First-principles data

Task: estimate the DFT (r2SCAN) result for Cs₂PoS₂ in Cmc2₁.
Answer: r²SCAN bandgap excluding SOC 1.24 eV

Q: What does DFT (r2SCAN) give for (NH₄)₂NbOF₅ in C2/c?
A: The r²SCAN bandgap excluding SOC is 5.08 eV.

Task: estimate the DFT (r2SCAN) result for barium copper vanadium sulfide (Ba₂Cu₃VS₆) in C2/c.
Answer: r²SCAN bandgap excluding SOC 0.80 eV

Task: estimate the DFT (r2SCAN) result for NaLaScNbO6 in C2/m.
Answer: r²SCAN bandgap excluding SOC 3.57 eV

Q: What does DFT (r2SCAN) give for calcium bismuth titanium oxide (CaBi₂TiO₆) in R3?
A: The r²SCAN bandgap excluding SOC is 3.34 eV.

Task: estimate the DFT (r2SCAN) result for yttrium copper tin telluride (YCuSnTe₃) in Cmcm.
Answer: r²SCAN bandgap excluding SOC 0.55 eV

Task: estimate the DFT (r2SCAN) result for C₁₆H₁₆BFeP in P1̄.
Answer: r²SCAN bandgap excluding SOC 3.00 eV

Task: estimate the DFT (r2SCAN) result for SrCa3N2Br2 in Pm.
Answer: r²SCAN bandgap excluding SOC 2.58 eV

Q: What does DFT (r2SCAN) give for C₃H₁₁ClNOP in P1̄?
A: The r²SCAN bandgap excluding SOC is 5.71 eV.

Q: What does DFT (r2SCAN) give for Mg3Ga2S6 in R3?
A: The r²SCAN bandgap excluding SOC is 2.57 eV.

Task: estimate the DFT (r2SCAN) result for Sr₂Zn(OH)₆ in P2₁/c.
Answer: r²SCAN bandgap excluding SOC 4.18 eV

Task: estimate the DFT (r2SCAN) result for Ba₂CaPo₃ in P3̄m1.
Answer: r²SCAN bandgap excluding SOC 1.67 eV